Formula, Theory, Remark, Δ‡H at 298 K (one step) [kJ mol⁻¹], "Entropy change from reactants to transition state at 298 K and 1 bar, one step [J/(mol K)]"
the gas-phase reaction Mg(OEt)2 → Mg(OH)(OEt) + C2H4, PBE0-D3(BJ), not checked against measurements, 251.1, 3